First-principles data

| crystal | space group | theory | remark | highest zone-center phonon [cm⁻¹] |
|---|---|---|---|---|
| triclinic Fe3(SO4)2(OH)5·2H2O | P1, #1 | r2SCAN+U+rVV10 | without LO-TO splitting | 3713 |
| tetragonal Ca4Bi2S | I4/mmm, #139 | r2SCAN+rVV10 | has imaginary modes; without LO-TO splitting | 422 |
| monoclinic HfTeSe4 | C2/m, #12 | r2SCAN+rVV10 | without LO-TO splitting | 228 |
| monoclinic RbGdW2O8 | C2/c, #15 | r²SCAN | without LO-TO splitting | 939 |
| rhombohedral GeAs2Se4 | R-3m, #166 | r2SCAN+rVV10 | has imaginary modes; without LO-TO splitting | 242 |
| cubic RbSm3F10 | Fm-3m, #225 | r²SCAN | without LO-TO splitting | 491 |
| monoclinic LiSbS2 | C2/c, #15 | r²SCAN | without LO-TO splitting | 299 |
| CaFeF4 | I4/mcm | r2SCAN+U | has imaginary modes; without LO-TO splitting | 467 |
| rhombohedral Ba3FeRhO6 | R-3c, #167 | r2SCAN+U | without LO-TO splitting | 585 |
| monoclinic ScIrO4 | P2_1/c, #14 | r²SCAN | without LO-TO splitting | 706 |
| langasite-type STGS | - | r²SCAN | without LO-TO splitting | 1000 |
| orthorhombic Ca2ZnAsP | Cmc2_1, #36 | r²SCAN | without LO-TO splitting | 282 |
| monoclinic NiV2O6·4H2O | C2/c, #15 | r2SCAN+U | without LO-TO splitting | 3631 |
| monoclinic FeOSe | P2_1/c, #14 | r2SCAN+U | without LO-TO splitting | 542 |
| rhombohedral CrZr6I12 | R-3, #148 | r2SCAN+rVV10 | without LO-TO splitting | 375 |
| trigonal Mg2Ni2Ta2O9 | P-3c1, #165 | r2SCAN+U | without LO-TO splitting | 811 |